First-principles data

formula	space group	system	theory	remark	¹⁴N isotropic hyperfine coupling constant [MHz]	dipolar hyperfine coupling T of ¹⁴N (A∥ = A_iso + 2T) [MHz]
wurtzite AlN	P63mc	O on N's site next to S on N's site, charge +1, spin 1/2, about C1 symmetry, nucleus: N with 4 Al at 1.86 to 1.89 Å, 3.29 Å from the atom with the most spin	r2SCAN on HSE06 geometries	this charge is never the stable one; in a test radical the isotropic part was over 25% off the all-electron value	31.7	2.79
h-boron nitride	P63/mmc	pair made of Mg replacing B and an interstitial H atom, at the measured lattice, charge -1, spin 1/2, about Cs symmetry, nucleus: N with 3 B at 1.45 to 1.51 Å and 1 Mg at 2.25 Å, 1.51 Å from the atom with the most spin	r2SCAN on HSE06 geometries	this charge is never the stable one; in a test radical the isotropic part was over 25% off the all-electron value	21.4	2.03